Computed values

At the DD-PBE0 on HSE06 geometries level, the O_P–N_P complex in GaP (charge 0, spin 1/2, about Cs symmetry, nucleus: Ga with 1 N at 2.02 Å and 3 P at 2.38 to 2.40 Å, 3.35 Å from the atom with the most spin) shows a net unpaired spin inside the atomic Voronoi polyhedron of 0.017 electrons.
According to PBEsol on HSE06 geometries, the W_Hf–Al_Zr complex in ZrHfO4 (space group Pc) (polar orthorhombic phase, Hf and Zr in alternate (001) planes, charge -2, spin 3/2, about C1 symmetry, nucleus: Zr with 7 O at 2.02 to 2.41 Å, 3.06 Å from the atom with the most spin) has a net unpaired spin inside the atomic Voronoi polyhedron of 0.103 electrons.
At the r²SCAN on HSE06 geometries level, the V_O–Y_Zr complex in monoclinic ZrO2 (charge 0, spin 1/2, on the O site with 3 Zr at a mean 2.09 Å, about C1 symmetry, nucleus: Y with 6 O at 2.16 to 2.29 Å, part of the defect, 4.08 Å from the atom with the most spin) shows a net unpaired spin inside the atomic Voronoi polyhedron of 0.141 electrons.
At the PBEsol on HSE06 geometries level, the H_i–Si_Ge complex in Ge (at the measured lattice, charge 0, spin 1/2, about C3v symmetry, nucleus: Ge with 4 Ge at 2.44 to 2.45 Å, 5.91 Å from the atom with the most spin, mean of 3 alike) (remark: this charge is never the stable one; probably depends on the cell's size) shows a net unpaired spin inside the atomic Voronoi polyhedron of 0.009 electrons.
At the r²SCAN on HSE06 geometries level, the Y_Hf–La_Hf complex in monoclinic HfO2 (charge -1, spin 1/2, about C1 symmetry, nucleus: Hf with 7 O at 2.04 to 2.22 Å, 3.0 Å from the atom with the most spin) (remark: this charge is never the stable one) shows a net unpaired spin inside the atomic Voronoi polyhedron of -0.005 electrons.
At the hybrid DFT (HSE06) level, the N_i–Ti_Si complex in 4H-SiC (4H polytype, charge 0, spin 1/2, on the quasi-cubic site of Si, about Cs symmetry, nucleus: Si with 4 C at 1.85 to 1.90 Å, 4.14 Å from the atom with the most spin, mean of 2 alike) shows a net unpaired spin inside the atomic Voronoi polyhedron of 0.007 electrons, a s-orbital spin population in the atom's PAW sphere of 0.001 electrons, a p-orbital spin population in the atom's PAW sphere of 0.004 electrons and a d-projected spin magnetization within the atom's PAW sphere of 0.001 electrons.
According to PBEsol on HSE06 geometries, Cd_In in bixbyite In2O3 (charge 0, spin 1/2, on the In site with 6 O at a mean 2.19 Å, about C2 symmetry, nucleus: In with 6 O at 2.13 to 2.24 Å, 2.24 Å from the atom with the most spin, mean of 2 alike) has a net unpaired spin inside the atomic Voronoi polyhedron of -0.003 electrons.
At the DD-PBE0 on HSE06 geometries level, Y on La's site next to a vacancy of O in hexagonal La2O3 (space group P-3m1) (charge +1, spin 1/2, on the O site with 6 La at a mean 2.73 Å, about Cs symmetry, nucleus: Y with 6 O at 2.19 to 2.61 Å, part of the defect, 3.97 Å from the atom with the most spin) shows a net unpaired spin inside the atomic Voronoi polyhedron of 0.106 electrons.
According to DD-PBE0 on HSE06 geometries, the Mg_Al–Be_Al complex in AlN (charge -1, spin 1/2, about Cs symmetry, nucleus: Al with 4 N at 1.87 to 1.92 Å, 2.79 Å from the atom with the most spin) has a net unpaired spin inside the atomic Voronoi polyhedron of -0.005 electrons.
According to DD-PBE0 on HSE06 geometries, the Mn_i–Au_Si complex in Si (charge -1, spin 5/2, about C3v symmetry, nucleus: Si with 4 Si at 2.32 to 2.36 Å, 4.82 Å from the atom with the most spin, mean of 3 alike) (remark: sensitive to the k-mesh) has a net unpaired spin inside the atomic Voronoi polyhedron of 0.043 electrons.
According to DD-PBE0 on HSE06 geometries, the Zr_Si–C_O complex in quartz (SiO2) (space group P3_221) (charge +1, spin 1/2, about C1 symmetry, nucleus: Si with 3 O at 1.60 to 1.72 Å and 1 C at 1.82 Å, 1.82 Å from the atom with the most spin) (remark: a lower, rearranged state exists) has a net unpaired spin inside the atomic Voronoi polyhedron of 0.038 electrons.
According to r²SCAN on HSE06 geometries, the N_C–Al_C complex in cubic diamond (C) (charge +1, spin 1/2, about Cs symmetry, nucleus: C with 4 C at 1.53 to 1.54 Å, 2.37 Å from the atom with the most spin, mean of 2 alike) (remark: probably depends on the cell's size) has a net unpaired spin inside the atomic Voronoi polyhedron of 0.023 electrons.
At the r²SCAN on HSE06 geometries level, the Sn_Ga–As_Ga complex in GaAs (charge 0, spin 1/2, about Cs symmetry, nucleus: Sn with 4 As at 2.57 to 2.61 Å, part of the defect, 4.87 Å from the atom with the most spin) shows a net unpaired spin inside the atomic Voronoi polyhedron of 0.006 electrons.
At the PBEsol on HSE06 geometries level, the Hf_Al–Ge_Al complex in alpha-Al2O3 (space group R-3c) (charge -1, spin 1/2, about C3 symmetry, nucleus: Hf with 6 O at 2.00 to 2.17 Å, part of the defect, 2.7 Å from the atom with the most spin) shows a net unpaired spin inside the atomic Voronoi polyhedron of 0.147 electrons.
According to PBEsol on HSE06 geometries, the Zr_Y–F_O complex in cubic Y2O3 (space group Ia-3) (charge -1, spin 1/2, on the Y site with 6 O at a mean 2.28 Å, about C1 symmetry, nucleus: F with 3 Y at 2.27 to 2.38 Å, part of the defect, 2.31 Å from the atom with the most spin) has a net unpaired spin inside the atomic Voronoi polyhedron of 0.005 electrons.
At the r²SCAN on HSE06 geometries level, the V_Zn–S_O complex in ZnO (charge +1, spin 1/2, about C1 symmetry, nucleus: Zn with 4 O at 1.94 to 1.98 Å, 3.57 Å from the atom with the most spin) shows a net unpaired spin inside the atomic Voronoi polyhedron of 0.008 electrons.
According to r²SCAN on HSE06 geometries, interstitial W in wurtzite GaN (space group P63mc) (charge +1, spin 1/2, about Cs symmetry, nucleus: Ga with 4 N at 1.93 to 1.96 Å, 4.01 Å from the atom with the most spin, mean of 2 alike) has a net unpaired spin inside the atomic Voronoi polyhedron of 0.002 electrons.
According to r²SCAN on HSE06 geometries, the V_O–P_Si complex in zircon (ZrSiO4) (charge 0, spin 1/2, about Cs symmetry, nucleus: Zr with 7 O at 2.15 to 2.29 Å, with the most spin) has a net unpaired spin inside the atomic Voronoi polyhedron of 0.444 electrons.
At the PBEsol on HSE06 geometries level, the V_Mg–Ti_Mg complex in MgO (charge -1, spin 1/2, about Cs symmetry, nucleus: Ti with 6 O at 1.95 to 2.17 Å, part of the defect and with the most spin) shows a net unpaired spin inside the atomic Voronoi polyhedron of 0.855 electrons.
At the DD-PBE0 on HSE06 geometries level, the Ti_Si–Si_N complex in beta-Si3N4 (charge +3, spin 1, on the N site with 3 Si at a mean 1.74 Å, about Cs symmetry, nucleus: Ti with 6 N at 2.47 to 2.61 Å and 3 Si at 2.71 to 2.80 Å, part of the defect and with the most spin) shows a net unpaired spin inside the atomic Voronoi polyhedron of 1.729 electrons.
According to DD-PBE0 on HSE06 geometries, a substitutional vanadium impurity at the titanium site in rutile TiO2 (space group P4_2/mnm) (charge 0, spin 1/2, about C2v symmetry, nucleus: Ti with 6 O at 1.90 to 2.01 Å, 2.92 Å from the atom with the most spin, mean of 2 alike) (remark: its structure isn't quite that of the measured centre) has a net unpaired spin inside the atomic Voronoi polyhedron of 0.008 electrons.
According to r²SCAN on HSE06 geometries, Rh_Ga in monoclinic Ga2O3 (charge +1, spin 1/2, on the Ga site with 6 O at a mean 2.00 Å, about Cs symmetry, nucleus: O with 3 Ga at 1.90 to 2.13 Å and 1 Rh at 1.98 Å, 1.98 Å from the atom with the most spin) has a net unpaired spin inside the atomic Voronoi polyhedron of 0.024 electrons.